First-principles data

According to PBEsol+D3, C2H7N3S2 [P-1] (at 3 GPa) (remark: doubtful: the cell may not be fully relaxed) has a hole mass (harmonic mean over directions) of 3.170 m_e.

According to r2SCAN, PbTaNbV2O11 [R3m] (+2% biaxial strain in the (0001) plane, other dimensions held) (remark: doubtful) has a hole mass (harmonic mean over directions) of 2.167 m_e.

According to r2SCAN, Mg3HgS2Se2 [R3m] has a hole mass (harmonic mean over directions) of 0.451 m_e.

At the HSE06+D3(BJ) level, C10H20MgO12 [P-1] (remark: doubtful) shows a hole mass (harmonic mean over directions) of 4.297 m_e.

At the PBEsol level, MgLa2HfO6 [R3] shows a hole mass (harmonic mean over directions) of 1.080 m_e and a median energy of the optical transitions of 8.185 eV.

At the v2-sregTM level, C5H12Te4 [I-4] (remark: doubtful) shows a hole mass (harmonic mean over directions) of 1.947 m_e.

At the r²SCAN+rVV10 level, C26H26S2 [P-1] shows a hole mass (harmonic mean over directions) of 2.037 m_e.

According to HLE17, spinel Mg2GeO4 (at 2.5 GPa) (remark: doubtful) has a hole mass (harmonic mean over directions) of 1.135 m_e.

At the r2SCAN level, SnTiBr6 [Fm-3m] shows a hole mass (harmonic mean over directions) of 0.301 m_e and a median energy of the optical transitions of 2.857 eV.

According to r²SCAN+D3(BJ), Ge2H6O2S [Cmcm] has a hole mass (harmonic mean over directions) of 1.444 m_e.

According to LDA, Li2TeI6 [R-3] has a hole mass (harmonic mean over directions) of 1.052 m_e.

At the TM level, AgVF6 [R-3] (remark: doubtful) shows a hole mass (harmonic mean over directions) of 2.009 m_e.

According to r2SCAN, tetragonal LaVO4 (+2% uniaxial strain along [100], other dimensions held) (remark: doubtful) has a hole mass (harmonic mean over directions) of 1.561 m_e.

At the SG4 level, In2SnI4 [C2/m] shows a hole mass (harmonic mean over directions) of 0.589 m_e.

At the rVV10 level, C6H6S6 [P21/c] (+2.4% uniaxial strain along [010], other dimensions held) shows a hole mass (harmonic mean over directions) of 3.360 m_e, an energy relative to the unstrained cell of 0.572 meV/atom and a uniaxial stress, positive in tension of 0.429 GPa.

According to LDA, Al2B2P3Sb [R3m] has a hole mass (harmonic mean over directions) of 0.302 m_e.

According to BLYP, LiTiIrSn [F-43m] has a hole mass (harmonic mean over directions) of 0.842 m_e, a shear modulus (Hill average) of 49.30 GPa, a Young's modulus (Hill average) of 131.3 GPa, an elastic constant C11 of 174.9 GPa and an elastic constant C12 of 107.2 GPa.

At the r2SCAN level, CaTa2Sb2O11 [Cm] (remark: doubtful) shows a hole mass (harmonic mean over directions) of 5.117 m_e.

According to rVV10, C4H4Cl2HgN2O [P2_1/c] (at 3 GPa) (remark: doubtful) has a hole mass (harmonic mean over directions) of 5.391 m_e.

According to LDA, Ge2TiSiO8 [Pmmm] has a hole mass (harmonic mean over directions) of 1.515 m_e.

According to rVV10, thiourea (CH4N2S) [Pnma] (+2.4% uniaxial strain along [001]) has a hole mass (harmonic mean over directions) of 1.286 m_e, an energy relative to the unstrained cell of 0.345 meV/atom and a uniaxial stress, positive in tension of 0.330 GPa.

At the LDA level, C18H12Cl4 [P-1] (remark: doubtful) shows a hole mass (harmonic mean over directions) of 0.751 m_e.

At the HSE06 level, LiYTi2O6 [R3] (+1% uniaxial strain along [11-20], other dimensions held) (remark: doubtful) shows a hole mass (harmonic mean over directions) of 6.484 m_e.

At the vdW-DF level, NaLi2Ba3SbBi2 [Imm2] shows a hole mass (harmonic mean over directions) of 0.190 m_e.